Computed values

Formula & Space group & Method & Magnetic moment per atom [μB/atom] \\
\hline
beta-Na3AlF6 & Fm-3m & PBE & 0.00 \\
KSrMo2O6 (potassium strontium molybdenum oxide) & F-43m, cubic & r²SCAN+U & 0.00 \\
EuFe4P12 (europium iron phosphide) & Im-3, cubic & r2SCAN & 0.31 \\
La2MnO2Cl4 & P-4m2, tetragonal & r²SCAN+rVV10 & 0.00 \\
Tl2Sn2S5 & C2/c & r²SCAN+rVV10 & 0.00 \\
RbLuMg2Se4 (rubidium lutetium magnesium selenide) & R-3m, rhombohedral & r²SCAN+rVV10 & 0.00 \\
Th2UO6 (thorium uranium oxide) & Immm, orthorhombic & r2SCAN & 0.00 \\
Cs-Sn-Bi compound Cs2SnBi2 & P4_2/mcm, tetragonal & HSE06 & 0.00 \\
Li-Gd-Lu-In compound Li4GdLuIn2 & P4/mmm, tetragonal & r2SCAN & 0.00 \\
CsBaPS4 & Pnma, orthorhombic & r²SCAN+rVV10 & 0.00 \\
Li4ZnFe3O8 (lithium zinc iron oxide) & R-3m, rhombohedral & r2SCAN & 0.25 \\
Ce2CdN2Se2 & P42/nmc & r²SCAN+rVV10 & 0.00 \\
La-Rh-Au compound La3RhAu5 & Amm2, orthorhombic & r2SCAN & 0.00 \\
skutterudite CoAs3 & - & PBE & 0.00 \\
Ir2BeAl & P4/mmm & r2SCAN & 0.00 \\
Gd2LuPd2 & R-3 & r2SCAN & 0.00 \\